Computed values

Formula & Space group & Functional & Remark & Lowest zone-center optical phonon frequency (negative if imaginary) [cm-1] \\
\hline
C$_{18}$H$_{12}$N$_2$O$_2$ & P$\bar{1}$, #2 & rVV10 & - & 39.94 \\
La$_5$As$_4$Bi & I4/mmm, #139 & SevenNet-0 (machine-learned potential) & - & 31.45 \\
K$_2$CaTa$_2$O$_7$ & I4/mmm, #139 & SevenNet-0 (machine-learned potential) & - & -96.72 \\
Ag$_2$PbVO$_4$ & P$\bar{6}$m2, #187 & PET-OMat-S (machine-learned potential) & - & -167.4 \\
PbSn2MgTe4 & Pmm2 & PET-OMAD-S (machine-learned potential) & - & 29.98 \\
Sr$_3$MgZr$_4$O$_{12}$ & P$\bar{4}$2m, #111 & SevenNet-l3i5 (machine-learned potential) & - & -171.9 \\
AgCr$_{2}$N & Pmmn & DFT (PBEsol) & not the ground state & 87.03 \\
Ca$_2$TiO$_4$ & P4$_1$22, #91 & rigid-ion Morse (force field) & - & 105.3 \\